DFT-r2SCAN predicts that Zr2CoP (space group Amm2) has a states at the Fermi level of 0.61 per eV per atom.
r²SCAN+rVV10 gives orthorhombic Ag2PdBr4 (space group No. 64) a hole mass (along a) of 0.52 m_e, a hole mass (along c) of 0.98 m_e and a hole mass (along b) of 1.1 m_e.
r²SCAN+U gives monoclinic Ba2YMoO6 (space group No. 14) an electron density of states mass of 0.78 m_e, an effective density of conduction states at 300 K of 1.7e+19 per cm³, a distance to the next conduction band of its spin of 0.00 eV, a distance to the conduction bottom of the other spin of 0.53 eV, a hole mass of 3.7 m_e and a hole density of states mass of 4.7 m_e.
r²SCAN+rVV10 gives Sr3CaSe4 (space group P4/mmm) a volume of 29.3 Å³ per atom.